According to PBEsol on HSE06 geometries, antisite gallium on the arsenic sublattice complexed with a nitrogen atom occupying an arsenic lattice site in GaAs (charge +1, spin 1/2, about C1 symmetry, nucleus: As with 4 Ga at 2.44 to 2.47 Å, 4.16 Å from the atom with the most spin) (remark: the isotropic part lacks core polarization; in a test radical the isotropic part was over 25% off the all-electron value) has a Fermi contact hyperfine constant of ⁷⁵As of 15.9 MHz and an axial component T of the As-75 hyperfine tensor (A∥ = a_iso + 2T) of 17.2 MHz.
According to DD-PBE0 on HSE06 geometries, an arsenic atom occupying a nitrogen lattice site complexed with an iron atom occupying a gallium lattice site in GaN (charge +2, spin 5/2, about Cs symmetry, nucleus: As with 1 Fe at 2.32 Å and 3 Ga at 2.35 to 2.42 Å, part of the defect, 2.32 Å from the atom with the most spin) (remark: a state with opposed spins is lower; not HSE06's ground state; the isotropic part lacks core polarization) has a Fermi contact hyperfine constant of ⁷⁵As of 3.18 MHz and an axial component T of the As-75 hyperfine tensor (A∥ = a_iso + 2T) of 37.6 MHz.